SevenNet-l3i5 (machine-learned potential) run on trigonal Hf2NbC3 (space group P-3m1, trigonal) (remark: without LO-TO splitting) finished: ω_max(Γ) = 613 cm^-1
PBEsol run on monoclinic Co2Pt2Ni3 (space group C2/m, monoclinic) finished: lowest zone-center optical phonon frequency (negative if imaginary) = 107.3 cm^-1
HSE06 run on orthorhombic Ta4Cr3 (space group Cmmm, orthorhombic), niobium incorporated on the tantalum sublattice (NbTa) (15-fold site), sublattice concentration 1/16 finished: average DOS within approximately ±0.4 eV of the Fermi level = 0.550 states/eV per atom
PBEsol run on tetragonal ZrNi2Si2 (space group I4/mmm, tetragonal), gold incorporated on the nickel sublattice (AuNi), sublattice concentration 1/10 finished: average DOS within approximately ±0.4 eV of the Fermi level = 0.569 states/eV per atom
SevenNet-0 (machine-learned potential) run on Ag2GeTe3 (space group Cc) finished: V/N = 32 Å3/atom
GW (G0W0 from r2SCAN) run on SrCaSi (space group F-43m), (110) surface, 7.8 Å film finished: calculated bandgap = 0.8 eV
r2SCAN+rVV10 run on δ-Cr, substitutional magnesium dopant (MgCr) (14-fold site), sublattice concentration 1/32 finished: substitutional energy = 2.6 eV
SevenNet-l3i5 (machine-learned potential) run on orthorhombic Co6Mg3Al2Si (space group Immm, orthorhombic) finished: V/N = 12 Å3/atom
PBEsol run on rhombohedral CaRuGa2 (space group R-3m, rhombohedral) (remark: without LO-TO splitting) finished: ω_max(Γ) = 228 cm^-1
HSEsol run on Ca2Pd6Ga (space group C2/m), Zn substituting for Pd (11-fold site), 1 in 24 finished: average DOS within approximately ±0.4 eV of the Fermi level = 0.256 states/eV per atom
PBEsol run on tetragonal YCo9Si2 (space group I4_1/amd, tetragonal), arsenic incorporated on the silicon sublattice (AsSi), sublattice concentration 1/4 finished: average DOS within approximately ±0.4 eV of the Fermi level = 1.205 states/eV per atom, spin polarization near the Fermi level = -39.21 %, total spin moment ms of the cell = 17.98 Bohr magnetons, largest local magnetic moment (spin contribution) = 1.120 Bohr magnetons
HSE06 run on orthorhombic Sc3Ru2Co (space group Cmmm, orthorhombic), (0 1 0) face, 13.3 Å thick film finished: average DOS within approximately ±0.2 eV of the Fermi level = 0.332 states/eV per atom
LDA run on monoclinic Li3TaO4 (space group P2/c, monoclinic), neutral lithium vacancy (VLi) (site 6 of 6), 48-atom supercell, referenced to the pure elements (remark: doubtful: it includes the strain energy of another functional's geometry) finished: energy of formation = 5.4 eV
HSE12s run on tetragonal Fe2PtPdNi2 (space group P4/mmm, tetragonal), (1 0 1) face, 7.7 Å thick film (remark: doubtful: the run may have ended in a false, metastable or unconverged electronic or spin state) finished: vacuum work function = 4.4 eV
r²SCAN run on rock-salt MgSe (remark: doubtful) finished: me* = 0.30 mₑ
r2SCAN+rVV10 run on rhombohedral Hf6NbC7 (space group R-3m, rhombohedral), neutral native carbon interstitial (C_i), 42-atom simulation cell finished: average DOS within approximately ±0.4 eV of the Fermi level = 0.190 states/eV per atom
PBEsol run on stannite Cu2CdSnTe4, tantalum incorporated on the cadmium sublattice (TaCd), sublattice concentration 1/4 (remark: doubtful) finished: substitutional energy = 1.8 eV
r²SCAN run on Pd7Ni (space group Fm-3m), neutral Pd vacancy (next to 12 Pd), 32-atom cell finished: average DOS within approximately ±0.4 eV of the Fermi level = 1.256 states/eV per atom, spin polarization near the Fermi level = -47.11 %, largest local magnetic moment (spin contribution) = 1.124 Bohr magnetons
HSE06 run on tetragonal Y2AgZn4Al3 (space group P-4m2, tetragonal), neutral zinc vacancy (VZn) (site 2 of 3), 30-atom supercell, referenced to the pure elements (remark: doubtful: it includes the strain energy of another functional's geometry) finished: energy of formation = 0.8 eV
HSE06 run on Sr2Au4AlSn3 (space group P-4m2) finished: average DOS within approximately ±0.4 eV of the Fermi level = 0.337 states/eV per atom
r²SCAN run on HfPd6Al (space group P4/mmm), Ta substituting for Hf, 1 in 4 finished: substitutional energy = 1.3 eV
HSE06 run on hexagonal Nb4AgSnC2 (space group P-6m2, hexagonal), (11-20) face, 6.3 Å thick film finished: average DOS within approximately ±0.2 eV of the Fermi level = 0.457 states/eV per atom
TPSSh run on monoclinic PbTiO3 (space group P2_1/m, monoclinic), neutral oxygen vacancy (VO) (2-fold site), 30-atom simulation cell (remark: doubtful) finished: calculated largest energy gap near the Fermi level = 1.878 eV
evGW0@r2SCAN run on monoclinic Rb2MgIBr3 (space group C2/m, monoclinic) finished: calculated bandgap = 5.9 eV
r²SCAN run on AuCd-type NbPt, (1 0 0) face, 9.2 Å thick film finished: average DOS within approximately ±0.2 eV of the Fermi level = 0.992 states/eV per atom
HSEsol run on rhombohedral Cu (space group R-3m, rhombohedral), (10-11) face, 10.8 Å thick film finished: calculated bandgap = 0.0 eV [lab value: bulk Cu (phase not stated): band gap = 0 eV (a metal, no gap)]
v2-sregTM run on KMg4Sb3 (space group P4/mmm), neutral Sb vacancy (8-fold site), 32-atom cell (remark: doubtful) finished: calculated largest energy gap near the Fermi level = 0.392 eV
PET-OMAD-S (machine-learned potential) run on MgCdZn2O4 (space group Pmm2), Al substituting for Zn, 1 in 8 finished: substitutional energy = -3.3 eV
vdW-DF-C09 run on triclinic LuGaB2O5N (space group P1, triclinic), near pair (remark: doubtful: it includes the strain energy of another functional's geometry) finished: energy change ΔE on forming the pair from isolated defects = -0.033 eV
r²SCAN run on hexagonal WO3 (space group P6_3/mcm, hexagonal), neutral oxygen vacancy (VO) (next to 1 W), 24-atom host supercell, O-rich regime finished: energy of formation = 4.8 eV
CHGNet 0.3.0 (machine-learned potential) run on monoclinic VSi2O6 (space group C2/c, monoclinic) finished: lowest zone-center optical phonon frequency (negative if imaginary) = 93.67 cm^-1
SCAN+rVV10 run on orthorhombic Sc2Ni5Cu5 (space group Pmmm, orthorhombic), hafnium incorporated on the scandium sublattice (HfSc) (next to 10 Cu and 8 Ni), sublattice concentration 1/4 finished: average DOS within approximately ±0.4 eV of the Fermi level = 0.701 states/eV per atom